When a (010)-oriented surface of monoclinic La3RuSn in P2_1/m (3.6 Å thick) is calculated with DFT (PBEsol), the average nearest-neighbor distance is 2.592 Å, the film thickness t from the outermost nuclear positions is 3.240 Å and the smallest interatomic separation is 2.522 Å. We ran hybrid DFT (HSE06) on Y at the Ta position (7-fold site) in orthorhombic Ta3B4 in Immm (substituted fraction x = 1/15) and found that its substitution energy is 1.84 eV. When a neutral missing As atom in monoclinic In3AlP2As2 in C2 (32-site supercell) is calculated with DFT (PBEsol), the computed max. energy gap near EF is 0.347 eV and the computed energy separation between the highest filled and lowest empty states is 0.000 eV. We ran r2SCAN+SOC on a (110)-oriented surface of tetragonal ScZr4N5 in I4/m (20.3 Å thick) (remark: doubtful: it includes the strain energy of another functional's geometry) and found that its E_surf is 2.34 J/m2. When Mg substituting for Zn (site 3 of 3) in SrCa2Zn9 in C2/m (1 in 27) is calculated with r2SCAN+SOC, the near-Fermi-level density of states (DOS, window half-width ≈ 0.4 eV) is 0.399 states/eV per atom. When a (0001)-oriented surface of rhombohedral Ag7Cu2 in R-3 (13.6 Å thick) is calculated with DFT (r2SCAN), the near-Fermi-level density of states (DOS, window half-width ≈ 0.2 eV) is 0.295 states/eV per atom. We ran WC on cubic NbCo4Ni in F-43m and found that its near-Fermi-level density of states (DOS, window half-width ≈ 0.4 eV) is 1.454 states/eV per atom, its spin polarization near the Fermi level is -57.56 % and its maximum local spin moment is 1.125 μ_B. When orthorhombic YScAg4 in Cmmm is calculated with r2SCAN+rVV10, the volume per atom is 19.6 Å^3/atom. We ran AM05 on tetragonal HfZr2NbN4 in I-4m2 and found that its near-Fermi-level density of states (DOS, window half-width ≈ 0.4 eV) is 0.386 states/eV per atom. When LiNbO3-type ZnGeO3 in R3c is calculated with DFT (PBEsol), the volume per atom is 9.6 Å^3/atom. When a neutral missing Ge atom (6-fold site) in tetragonal SrNiGe3 in I4mm (25-site supercell) is calculated with r2SCAN+SOC, the near-Fermi-level density of states (DOS, window half-width ≈ 0.4 eV) is 0.374 states/eV per atom. We ran DFT (r2SCAN) on Ba6Se4S in C2/m and found that its mean S–neighbor distance (6 nearest neighbors) is 3.243 Å and its mean Se–neighbor distance (6 nearest neighbors) is 3.309 Å. When In substituting for Si in CsSiP2O7F in P21 (1 in 4) is calculated with PBEsol+D3(BJ), the computed max. energy gap near EF is 5.014 eV and the computed energy separation between the highest filled and lowest empty states is 0.000 eV. When orthorhombic PtCu in Pmc2_1 is calculated with DFT (r2SCAN), the near-Fermi-level density of states (DOS, window half-width ≈ 0.4 eV) is 0.653 states/eV per atom. We ran mBEEF on Hg substituting for Al in SrRhAl4Si2 in P4/mmm (1 in 16) (remark: doubtful: it includes the strain energy of another functional's geometry) and found that its substitution energy is 1.06 eV. We ran PET-MAD-S 1.6 (machine-learned potential) on a neutral missing P atom in rhombohedral FrNa2Cu3P2 in R-3m (pure-element reservoirs, 32-atom supercell) and found that its defect formation enthalpy ΔHf is 2.81 eV. When cubic Cs3IrH6 in Fm-3m is calculated with TM (remark: doubtful: it includes the strain energy of another functional's geometry), the formation energy is -0.37 eV per atom. When the (110) surface of ScHfRhCo in F-43m (11.2 Å film) is calculated with PBEsol+DMFT, the highest long-lived on-site d-electron moment in the paramagnetic (PM) phase is 0.296 μ_B, the instantaneous d-shell moment (maximum over sites) is 1.475 μ_B and the quasiparticle mass enhancement is 1.283. We ran DFT (PBEsol) on a (001)-oriented surface of monoclinic Mn3Co2 in C2/c (8.7 Å thick) (remark: doubtful) and found that its net magnetic moment μ is 0.81 μB/atom. We ran HISS+SOC on a (100)-oriented surface of stannite Ag2CdGeSe4 in I-42m (5.9 Å thick) and found that its computed direct band gap is 2.289 eV. When trigonal Y3IrAg2 in P-3m1 is calculated with DFT (r2SCAN), the near-Fermi-level density of states (DOS, window half-width ≈ 0.2 eV) is 0.657 states/eV per atom. When LaCu2Sb2S2O4 in I4/mmm is calculated with DFT (r2SCAN), the near-Fermi-level density of states (DOS, window half-width ≈ 0.4 eV) is 0.347 states/eV per atom. When the (110) surface of TiMnIrSn in F-43m (8.7 Å film) is calculated with PET-OMat-S (machine-learned potential), the E_surf is 1.55 J/m2. When a neutral Ni-on-Al antisite defect in trigonal Ni3Cu2Al in P-3 (36-site supercell) is calculated with HSEsol, the near-Fermi-level density of states (DOS, window half-width ≈ 0.4 eV) is 0.282 states/eV per atom, the spin polarization near the Fermi level is -33.15 %, the net spin magnetization integrated over the cell is 7.835 μ_B and the maximum local spin moment is 1.103 μ_B.